Computed values

formula, symmetry, case, theory, remark, result
gas-phase reaction InEt2(hmds) → InHEt(hmds) + C2H4, -, hmds: bis(trimethylsilyl)amido, ωB97M-V//PBE0-D3(BJ), not checked against measurements, "reaction enthalpy at 298 K 106.7 kJ mol⁻¹; ΔG (298 K, 1 bar) 59 kJ mol⁻¹; ΔG (500 K, 1 bar) 24 kJ mol⁻¹; ΔG (700 K, 1 bar) -10 kJ mol⁻¹"
clean TiN(100), -, "reaction SiMe3(NMe2) → C5H14NSi* + H* (by C-H scission, on the surface's metal atoms; SiMe3(NMe2) = (dimethylamino)trimethylsilane), A = 1.16 nm² per cell", optB88-vdW//r²SCAN+rVV10, not checked against measurements, "ΔE, separated reactants → adsorbed products -0.81 eV"
S-decorated Σ3(111)/[1-10] coherent twin GB in fcc-Ir, -, "substitutional solute on the Ir site, 3.12 atoms nm⁻²", PBEsol with spin–orbit coupling + Landauer transport, the same calculation in r2SCAN missed its lab check on pure metals' clean boundaries; may not be converged, ΔRA relative to the clean boundary 0.301 fΩ m²; Sharvin-corrected specific resistance 0.438 fΩ m²; mean reflection coefficient for electrons 44.3 %; G/A (Landauer) 1.010 ×10¹⁵ S/m²
Mo, Im-3m, "under (110)[001] shear, all other stress components relaxed", r2SCAN meta-GGA, -, d_min(Mo–Mo) at peak stress (neighbor pairs of the unstrained lattice) 2.55 Å; maximum Mo-Mo distance at maximum stress among pairs that are neighbors at zero strain 3.32 Å
bare GaAs(110), -, "reaction HfCl4 → HfCl3* + Cl* (dissociative adsorption), 1.35 nm² cell", transition-state theory on r²SCAN+rVV10, this method missed its lab check on barriers, "base-10 logarithm of the rate constant (s⁻¹) at 100 °C, with the adsorbed state as the initial state 6.2; base-10 logarithm of the rate constant (s⁻¹) at 200 °C, with the adsorbed state as the initial state 7.5; base-10 logarithm of the rate constant (s⁻¹) at 300 °C, with the adsorbed state as the initial state 8.4; base-10 logarithm of the rate constant (s⁻¹) at 400 °C, with the adsorbed state as the initial state 9.1"
OH-covered wurtzite ZnO(0001) with 5.6 bridging OH groups per nm², -, "reaction O-H* + InEt3 → O-InEt2* + C2H6 (first ligand exchange), A = 1.08 nm² per surface cell", r²SCAN+rVV10, not checked against measurements; the polar slab has an unscreened field, "adsorption energy prior to reaction, negative for binding -1.91 eV; ΔE_rxn from the separated reactants to the separated products -2.17 eV; E_rxn at the most stable site found (separated products vs. separated reactants) -2.45 eV; energy of reaction from isolated reactants to adsorbed products, before any product desorbs -2.59 eV; desorption energy of the gas-phase product 0.42 eV"
gaseous [AlH2(OH)]2, -, -, PBE0-D3(BJ), -, magnitude of the dipole moment 0.01 D; energy of the highest occupied molecular orbital -7.84 eV; calculated H-L gap 6.99 eV; zero-point vibrational energy (ZPVE) 153.4 kJ mol⁻¹; absolute entropy at 298 K (standard state) 322 J/(mol K); wavenumber of the strongest IR-active mode in the harmonic approximation 759 cm⁻¹
"a-SiCN:H (39 at.% H, Si36N22C28H54)", -, "reaction Si-C + HBr → Si-Br + H-C of one molecule with one Si-C bond, attack at the Si of one SiN1C3 unit, 1.87 Å bond taken as typical, leaving C attached to 2 H and 2 Si at 105°, 113° and 117° to this bond", r²SCAN+rVV10, the glass is a bond-switching model; other bonds change too; the highest of 2 saddles, ZPE(TS) − ZPE(free gas) − ZPE(empty glass) 0.11 eV
wurtzite AlN with Mg on 8.33% of the cation sites and Ti on 8.33% of the cation sites, -, "(0001) film at +3% biaxial strain, one quasi-random Al40Mg4Ti4N48 cell, single domain", r2SCAN meta-GGA, not checked against measurements, C11 320 GPa; C12 103 GPa; C13 111 GPa; C33 222 GPa; C44 125 GPa
clean (100) surface of silicon with p(2×2) ordering of buckled dimers, -, "surface Si atom (bonded to 3 Si, and to N of the adsorbate; 0.3 Å below the adsorbate-free surface's top heavy atom; one of 2 alike) beside reacted N2H4 (split into 2 × NH2 (on Si)), adsorbed at an areal density of 0.85/nm²", r²SCAN+rVV10, other products may be lower, shortest Si-Si bond distance 2.36 Å; length of the longest silicon–silicon bond 2.41 Å; surface–adsorbate Si–N bond length 1.73 Å
gas-phase DEA reaction SeHI + e⁻ → SeI⁻ + H, -, -, PBE0-D3(BJ)//ωB97X-D3(BJ), not checked against measurements, thermochemical threshold Eth(0 K) 0.47 eV
reaction 2 [AlCl3]2(g) + 1/2 [ScCl3]2(g) + 6 H2(g) → Al3Sc(s) + AlCl3(g) + 12 HCl(g), -, -, ωB97M(2) with measured sublimation enthalpies and rev-vdW-DF2's formation energy of the solid, the same calculation in ωB97M-V missed its lab check, ΔrH(298 K) 15.26 eV
α-quartz GeO2, -, "O monovacancy, charge 0, atom: Ge with 3 O at 1.77 to 1.78 Å and 1 Ge at 2.51 Å, 1.5 Å from the defect", PBEsol ΔSCF on r²SCAN geometries, such values missed their lab check, change in germanium 2p binding energy from its perfect-crystal value -0.29 eV
the reaction HCN* → CH* + N* on Si-terminated C54-TiSi2(111), -, -, r²SCAN+rVV10//rev-vdW-DF2, the same calculation in rev-vdW-DF2 missed its lab check, "activation barrier relative to the adsorbed reactant 1.13 eV; Ea,app (from the gas-phase reactant) -0.55 eV"
the reaction Al(C2H5)3Cl* → Al(C2H5)3* + Cl* on Al/Ir-terminated IrAl(110), -, -, RPBE//rev-vdW-DF2, a bond is so stretched that an adsorbate may be little more than its pieces, activation barrier relative to the adsorbed reactant 0.24 eV
CsCl-type RuAl(110) / Si-terminated fluorite CoSi2(111) junction, -, "listed from the bottom up, strained by up to 2.1%, each crystal's close-packed rows turned from the last one's by 9°", r2SCAN meta-GGA, an idealized interface, net Bader charge per unit area of the lower RuAl 0.4 e/nm²; net Bader charge per unit area of the upper CoSi2 -0.4 e/nm²
CaCu5-type YCu5, -, -, r²SCAN + Boltzmann transport, this method missed its lab check, "phonon-limited electron mean free path at 295 K along the a axis, calculated as ρλ divided by the phonon-limited resistivity 11.3 nm; c-axis electron mean free path at 295 K, ρλ/ρph 11.2 nm; electron mean free path along [100], weighted by contribution to the current, at 295 K 11.9 nm; current-weighted electron mean free path along the c axis at 295 K 11.8 nm"
isolated Ru atom on a single MoS2 layer, -, -, r²SCAN+rVV10, -, "closest S separation at the energetically most favourable adsorption site 2.24 Å; perpendicular height over the clean surface's highest atom, in the most favorable site 1.20 Å; Bader charge at the preferred adsorption site 0.42 e; Hirshfeld spin moment (absolute value) of the adsorbed atom at its global-minimum adsorption site 1.29 μ_B"
the gas-phase dissociative electron attachment e⁻ + GeMeBr → GeBr + CH3⁻, -, -, PBE0-D3(BJ)//ωB97X-D3(BJ), not checked against measurements, thermochemical threshold Eth(0 K) 2.70 eV
reaction Ru(EtCp)(dmpd)* + H* → Ru(dmpd)* + EtCpH* on Ru(0001), -, "EtCpH: 1-ethylcyclopentadiene, dmpd: 2,4-dimethylpentadienyl", RPBE//rev-vdW-DF2, "this method puts whole depositions too far uphill; an adsorbed state has a lower form, perhaps behind a barrier", "reaction energy E_rxn, non-interacting separate adsorbates -0.71 eV"
atomic Si adsorbed on Si-terminated tetragonal MoSi2(112) precovered with 14.5 O per nm², -, 1.24 nm² cell, rev-vdW-DF2, "this method missed its lab check on clean surfaces; the surface itself rearranges; the layer rearranges into a higher form than its reference, and a lower one may exist; the layer has a lower arrangement that the search missed; may include a further rebuilding of the surface", formation energy ΔEf with respect to gaseous SiH4 and H2 1.84 eV; adsorption energy penalty vs. the clean surface (positive = weaker binding) 2.02 eV
gas-phase reaction B(OtBu)3 + H2S → B(OtBu)2(SH) + tBuOH, -, -, ωB97M(2)//PBE0-D3(BJ), not checked against measurements, reaction enthalpy at 298 K 67.3 kJ mol⁻¹
PdAl, P213, "(110) surface, outer planes as cut: Pd/Pd/AlPd/Al at depths of 0.0/0.3/1.0/1.7 Å", r²SCAN+rVV10//rev-vdW-DF2, not checked against measurements, workfunction 4.53 eV
electron-impact fragmentation of C3F6 gas into the anion C2F3⁻ and the cation CF3⁺, -, parent molecule: hexafluoropropene, B2GP-PLYP-D3(BJ)//ωB97X-D3(BJ), not checked against measurements, thermochemical threshold Eth(0 K) 11.37 eV